Computed values

Formula; Space group; System; Theory; Remark; Highest-frequency Γ mode without LO–TO splitting [cm⁻¹]
Nb7Au; P4/mmm; -; GFN1-xTB (tight binding); without LO-TO splitting; 195
tungsten thiotetrachloride; P-1; at a pressure of 1 GPa; r2SCAN+D3(BJ); without LO-TO splitting; 574
Sr2FeO2F2; I4/mmm; -3.6% uniaxial strain along [110]; HSE06; without LO-TO splitting; 548
LaPdPt4; Cmmm; -; MACE-MPA-0 (machine-learned potential); without LO-TO splitting; 215
KAg2Cu3P2; R-3m; -; PBEsol; without LO-TO splitting; 393
Zn6Se5Te; P3m1; -; PBEsol; without LO-TO splitting; 241
TaCr2; Fd-3m; uniaxial [111] strain of +2%, laterally clamped; PBEsol; without LO-TO splitting; 406
KCuO; I4/mmm; (001) biaxial strain, ε = +3%; SOGGA; without LO-TO splitting; 589